First-principles data

Q: What does HSE06 ΔSCF on r2SCAN+rVV10 geometries give for a Cl atom (in Cl2Si; bonded to Si; accepting 2 H bonds from N; one of 2 alike) of the adsorbed product of the step N-H* + N-SiCl3* → (N)2SiCl2* + HCl (earlier: SiCl4 binds at N-H and loses Cl as HCl) on β-Si3N4(0001) with 6.0 NH2 and 6.0 NH per nm² (coverage 0.67 per nm²) (remark: not checked against measurements; the product may have lower forms)?
A: The chemical shift ΔEb of the chlorine 2p3/2 binding energy relative to chlorine bonded to silicon in SiCl4 vapour is -3.17 eV.

Q: What does r2SCAN give for Al_Ti in rutile TiO2 in P4_2/mnm (q = -1)?
A: The average partial charge from Bader analysis of 6 oxygen atoms 1.9 Å away from the defect center is -1.27 e, the average partial charge from Bader analysis of 2 titanium atoms 2.9 Å away from the defect center is 2.34 e, the average partial charge from Bader analysis of 4 oxygen atoms 3.5 Å away from the defect center is -1.17 e, the average partial charge from Bader analysis of 3 titanium atoms 3.5 Å away from the defect center is 2.33 e and the average partial charge from Bader analysis of 2 oxygen atoms 5.4 Å away from the defect center is -1.17 e.

Q: What does r2SCAN ΔSCF on r2SCAN+rVV10 geometries give for a Si atom (bonded to 2 C and 2 N, and to N of the surface) of intact adsorbed SiMe2(NMe2)2 on bare, distorted (100) surface of cubic TaN (adsorption density 0.65 nm⁻²) (remark: its lab check passed, but had no case like this; the thin slab distorts; the surface is metastable, as it has a lower form; partly dissociated, with a bond stretched by over 18%; the slab is probably too thin, so it may be 0.4 eV off)?
A: The Fermi-referenced Si 2p3/2 XPS binding energy calibrated to a single measured peak is 101.83 eV.

Task: estimate the r2SCAN result for Se on O's site at the prismatic stacking fault on (11-20) in ZnO in P6_3mc (1/2[1-101] translation, in the 0 charge state) (remark: not checked against measurements).
Answer: segregation energy at the site closest to the fault plane (negative = bound) -0.300 eV

Task: estimate the r2SCAN+rVV10 result for HfO2 in the orthorhombic Pbcn structure with 37.5% Ti substitution on the cation sublattice (zero pressure, one Hf20Ti12O64 SQS) (remark: not checked against measurements).
Answer: energy referenced to the monoclinic P2_1/c phase 26.5 meV per formula unit

Q: What does PBEsol ΔSCF on r2SCAN+rVV10 geometries give for a surface Rh atom (bonded to H and 9 Rh; level with the adsorbate-free surface's top heavy atom; one of 6 alike) beside reacted SiH3(NiPr2) (split into C6H14NSi (on Rh) and 3 × H (on Rh)) on bare Rh(111) (coverage 1.01 per nm²) (remark: its lab check passed, but had no case like this; other products may be lower)?
A: The Fermi-referenced Rh 3d5/2 XPS binding energy calibrated to a single measured peak is 306.81 eV and the Rh 3d5/2 relative binding energy (substrate line set to zero) is -0.40 eV.

Task: estimate the PBE0-D3(BJ)/SMD//B3LYP-D4 result for W–O bond cleavage in WO2(OH)-OWO2OH (a cluster model of WO3) by HF in aqueous solution (3 additional explicit H₂O, etchant at 1 mol L⁻¹, path starting with binding of the new group at the metal center) (remark: this method missed its lab check; the metal has fewer neighbors than in many solids, so may react far more easily than its film; the metal may hold too few waters; ωB97M-V's barriers on metals are below measured ones; forms with a further bridge, which can be much lower, were left out).
Answer: Gibbs free energy of activation ΔG‡ at 25 °C for the greatest climb from the reactants or any previously reached minimum 41.4 kJ/mol and log10 of the reaction rate per bond in 1/s from the Eyring equation at 25 °C with 1 M etchant 5.5

Q: What does PBE0-D3(BJ)/SMD//B3LYP-D4 give for the rupture of the Si–Br bond of the post-halogen-etch silicon model cluster SiH2(SiH3)–Br by HF(aq) (3 additional explicit H₂O, etchant at 1 mol L⁻¹, alternative pathway (direct, no adduct) rather than the lowest found) (remark: this method missed its lab check)?
A: The Gibbs free energy of activation ΔG‡ at 25 °C for the greatest climb from the reactants or any previously reached minimum is 31.8 kJ/mol.